DFT results

Q: What does rev-vdW-DF2//r2SCAN+rVV10 give for the etch reaction GaF3(s) + 2 CH3SH(g) → GaF(SCH3)2(g) + 2 HF(g) of GaF$_{3}$(s) in R-3c (remark: only r2SCAN+rVV10 has a lab check's verdict)?
A: The ΔE$_{rxn}$ per atom removed (overall reaction) is 1.76 eV.

Task: estimate the HSE06-D3(BJ)//r2SCAN+rVV10 result for the reaction Cu* + Cl* + Htfac(g) → Cu vacancy + Cu(tfac)(g) + HCl(g) (tfac = trifluoroacetylacetonate) at a top Cu atom (originally bonded to 3 Cl) on CuCl(110) (in-plane supercell area: 1.60 nm2) (remark: r2SCAN+rVV10 missed its lab check on which materials etch; the whole slab distorted, so it may not be the real surface).
Answer: ΔE$_{rxn}$ per atom removed (overall reaction) 3.17 eV

Q: What does r2SCAN+rVV10 give for the reaction Ti* + 4 F* + 2 SiH4(g) → Ti vacancy + TiH2F2(g) + 2 SiH3F(g) at a top Ti atom (originally bonded to 4 O and 2 F) on fluorinated anatase TiO$_{2}$(101) with an F coverage of 10.3 nm⁻² (in-plane supercell area: 1.16 nm2) (remark: this method missed its lab check on which materials etch)?
A: The ΔE$_{rxn}$ per atom removed (overall reaction) is 5.62 eV.

Task: estimate the r2SCAN+rVV10 result for the reaction Cu* + 2 Cl* + dmpe(g) → Cu vacancy + CuCl2(dmpe)(g) (dmpe = 1,2-bis(dimethylphosphino)ethane) at a top Cu atom (originally bonded to 4 Cl) on CuCl$_{2}$(001) (in-plane supercell area: 1.67 nm2) (remark: not checked against measurements; a lower magnetic state may exist).
Answer: ΔE$_{rxn}$ per atom removed (overall reaction) 1.21 eV

Task: estimate the RPBE//r2SCAN+rVV10 result for the reaction Al* + 3 F* + 3 Sn(acac)2(g) → Al vacancy + Al(acac)3(g) + 3 SnF(acac)(g) at a top Al atom (originally bonded to 6 F) on α-AlF$_{3}$(01-12) at its sixfold-coordinated site (in-plane supercell area: 1.92 nm2) (remark: r2SCAN+rVV10 missed its lab check on which materials etch).
Answer: ΔE$_{rxn}$ per atom removed (overall reaction) 1.41 eV

Task: estimate the HSE06-D3(BJ)//r2SCAN+rVV10 result for the reaction Sn* + 4 F* + 4 Zn(C2H5)2(g) → Sn vacancy + Sn(C2H5)4(g) + 4 ZnF(C2H5)(g) at a top Sn atom (originally bonded to 5 O and 1 F) on fluorinated rutile SnO$_{2}$ (110) facet with 9.3 × 10¹⁴ F atoms/cm² (in-plane supercell area: 1.29 nm2) (remark: r2SCAN+rVV10 missed its lab check on which materials etch; sensitive to the slab's thickness).
Answer: ΔE$_{rxn}$ per atom removed (overall reaction) 3.75 eV

Q: What does RPBE//r2SCAN+rVV10 give for the etch reaction CoF2(s) + HCl(g) → CoFCl(g) + HF(g) of bulk CoF2 in P42/mnm (remark: only r2SCAN+rVV10 has a lab check's verdict)?
A: The ΔE$_{rxn}$ per atom removed (overall reaction) is 1.04 eV.

Q: What does rev-vdW-DF2//r2SCAN+rVV10 give for the reaction Mg* + 2 Cl* + 2 CH3COOH(g) → Mg vacancy + Mg(CH3COO)2(g) + 2 HCl(g) at a top Mg atom (originally bonded to 5 Cl) on MgCl$_{2}$(10-14) (in-plane supercell area: 1.56 nm2) (remark: r2SCAN+rVV10 missed its lab check on which materials etch)?
A: The ΔE$_{rxn}$ per atom removed (overall reaction) is 2.58 eV.

Q: What does ωB97M-V//r2SCAN+rVV10 give for the reaction Zr* + 4 F* + 4 Si(CH3)3(OCH3)(g) → Zr vacancy + Zr(OCH3)4(g) + 4 SiF(CH3)3(g) at a top Zr atom (originally bonded to 6 F) on ZrF$_{4}$(-111) in the β phase (in-plane supercell area: 1.80 nm2) (remark: r2SCAN+rVV10 missed its lab check on which materials etch)?
A: The ΔE$_{rxn}$ per atom removed (overall reaction) is 2.52 eV.

Task: estimate the RPBE//r2SCAN+rVV10 result for the reaction Zr* + 4 F* + 4 HCOOH(g) → Zr vacancy + Zr(HCOO)4(g) + 4 HF(g) at a top Zr atom (originally bonded to 6 F; already out on the surface, 6.4 Å from its lattice site) on fluorinated m-ZrO$_{2}$(-111), F areal density 18.0 × 10¹⁴ cm⁻² (rebuilt surface geometry, in-plane cell area 1.33 nm²) (remark: r2SCAN+rVV10 missed its lab check on which materials etch; the last uptake includes an O atom's return to its site; the surface has many rebuilt forms, and lower ones may exist; the surface is metastable, as it has a lower form).
Answer: ΔE$_{rxn}$ per atom removed (overall reaction) 2.75 eV

Q: What does HSE06-D3(BJ)//r2SCAN+rVV10 give for the etch reaction LaCl3(s) + 3 CH3COOH(g) → La(CH3COO)3(g) + 3 HCl(g) of LaCl$_{3}$(s) in P63/m (remark: only r2SCAN+rVV10 has a lab check's verdict)?
A: The ΔE$_{rxn}$ per atom removed (overall reaction) is 3.34 eV.

Q: What does RPBE//r2SCAN+rVV10 give for the reaction Mg* + 2 HCl(g) + 2 NMe3(g) → Mg vacancy holding 2 H + MgCl2(NMe3)2(g) at a top Mg atom (originally bonded to 5 O) on MgO (100) surface, no adsorbates (in-plane supercell area: 1.41 nm2) (remark: not checked against measurements)?
A: The ΔE$_{rxn}$ per atom removed (overall reaction) is -0.84 eV.

Q: What does RPBE//r2SCAN+rVV10 give for the reaction Zn* + 2 F* + 2 CF3COOH(g) → Zn vacancy + Zn(CF3COO)2(g) + 2 HF(g) at a top Zn atom (originally bonded to 5 F) on ZnF2(110) (1.65 nm² cell) (remark: r2SCAN+rVV10 missed its lab check on which materials etch)?
A: The ΔE$_{rxn}$ per atom removed (overall reaction) is 1.68 eV.

Q: What does rev-vdW-DF2//r2SCAN+rVV10 give for the etch reaction NiO(s) + 2 HCl(g) + 2 NH3(g) → NiCl2(NH3)2(g) + H2O(g) of NiO(s) in Fm-3m (remark: only r2SCAN+rVV10 has a lab check's verdict; another spin state is close in energy)?
A: The ΔE$_{rxn}$ per atom removed (overall reaction) is -2.10 eV.

Task: estimate the RPBE//r2SCAN+rVV10 result for the reaction Ba* + 2 F* + 2 HCOOH(g) → Ba vacancy + Ba(HCOO)2(g) + 2 HF(g) at a top Ba atom (originally bonded to 7 F) on BaF$_{2}$(111) (in-plane supercell area: 1.48 nm2) (remark: r2SCAN+rVV10 missed its lab check on which materials etch).
Answer: ΔE$_{rxn}$ per atom removed (overall reaction) 4.17 eV

Q: What does ωB97M-V//r2SCAN+rVV10 give for the etch reaction InF3(s) + 2 Htfac(g) → InF(tfac)2(g) + 2 HF(g) (tfac = trifluoroacetylacetonate) of InF$_{3}$(s) in R-3c (remark: only r2SCAN+rVV10 has a lab check's verdict)?
A: The ΔE$_{rxn}$ per atom removed (overall reaction) is 2.11 eV.

Q: What does rev-vdW-DF2//r2SCAN+rVV10 give for the reaction Al* + 3 F* + SiCl4(g) → Al vacancy + AlF2Cl(g) + SiFCl3(g) at a top Al atom (originally bonded to 3 F and 3 O) on fluorine-passivated α-Al$_{2}$O$_{3}$(0001) with 10.2 fluorine atoms per nm² (rebuilt surface geometry, in-plane cell area 1.37 nm²) (remark: r2SCAN+rVV10 missed its lab check on which materials etch; the surface has many rebuilt forms, and lower ones may exist)?
A: The ΔE$_{rxn}$ per atom removed (overall reaction) is 3.84 eV.

Task: estimate the ωB97M-V//r2SCAN+rVV10 result for the reaction Mn* + 2 Cl* + 2 HCOOH(g) → Mn vacancy + Mn(HCOO)2(g) + 2 HCl(g) at a top Mn atom (originally bonded to 5 Cl) on MnCl2(10-14) (1.58 nm² cell) (remark: r2SCAN+rVV10 missed its lab check on which materials etch).
Answer: ΔE$_{rxn}$ per atom removed (overall reaction) 3.38 eV

Task: estimate the RPBE//r2SCAN+rVV10 result for the reaction Sn* + 4 F* + H2O(g) → Sn vacancy + SnF3(OH)(g) + HF(g) at a top Sn atom (originally bonded to 6 F) on SnF$_{4}$(001) (in-plane supercell area: 1.65 nm2) (remark: r2SCAN+rVV10 missed its lab check on which materials etch).
Answer: ΔE$_{rxn}$ per atom removed (overall reaction) 1.69 eV

Task: estimate the r2SCAN+rVV10 result for the etch reaction SrF2(s) + NH3(g) → SrF(NH2)(g) + HF(g) of SrF$_{2}$(s) in Fm-3m.
Answer: ΔE$_{rxn}$ per atom removed (overall reaction) 6.32 eV

Task: estimate the r2SCAN+rVV10 result for the reaction La* + 3 F* + PEt3(g) → La vacancy + LaF3(PEt3)(g) at a top La atom (originally bonded to 9 F) on LaF$_{3}$(0001) (in-plane supercell area: 1.33 nm2) (remark: not checked against measurements).
Answer: ΔE$_{rxn}$ per atom removed (overall reaction) 5.33 eV

Task: estimate the r2SCAN+rVV10 result for the reaction Zr* + 4 F* + 4 Htfac(g) → Zr(tfac)4(g) + 4 HF(g) (tfac = trifluoroacetylacetonate) at the added Zr atom (originally bonded to 6 F) on β-ZrF$_{4}$(100) decorated with a single ZrF$_{4}$ unit (in-plane supercell area: 1.54 nm2) (remark: this method missed its lab check on which materials etch).
Answer: ΔE$_{rxn}$ per atom removed (overall reaction) 1.76 eV

Task: estimate the HSE06-D3(BJ)//r2SCAN+rVV10 result for the reaction Ga* + 3 F* + 3 CF3COOH(g) → Ga vacancy + Ga(CF3COO)3(g) + 3 HF(g) at a top Ga atom (originally bonded to 3 F and 2 O) on F-terminated β-Ga$_{2}$O$_{3}$(010) (11.6 F/nm²) (in-plane supercell area: 1.37 nm2) (remark: r2SCAN+rVV10 missed its lab check on which materials etch; the surface is metastable, as it has a lower form).
Answer: ΔE$_{rxn}$ per atom removed (overall reaction) 3.92 eV

Task: estimate the RPBE//r2SCAN+rVV10 result for the reaction Hf* + 4 Cl* + 2 H2O(g) → Hf vacancy + HfCl2(OH)2(g) + 2 HCl(g) at a top Hf atom (originally bonded to 4 O and 3 Cl) on Cl-terminated (-111) surface of monoclinic HfO$_{2}$ with 9.2 Cl atoms per nm² (in-plane supercell area: 1.31 nm2) (remark: r2SCAN+rVV10 missed its lab check on which materials etch; includes the strain of a crowded layer; may include a rearrangement of the surface).
Answer: ΔE$_{rxn}$ per atom removed (overall reaction) -1.87 eV